Simulation summary

With PET-MAD-S 1.6 (machine-learned potential), we obtain for Si3Ge5 (space group Amm2) a Γ-point frequency of the computational cell's topmost phonon branch of 418.6 1/cm and an alloy formation energy referenced to the I4/mmm phases of silicon and germanium of 9.773 meV atom⁻¹. With DFT (PBEsol), we obtain for Ga2SiO5 (space group Cmcm) a Γ-point frequency of the computational cell's topmost phonon branch of 910.5 1/cm.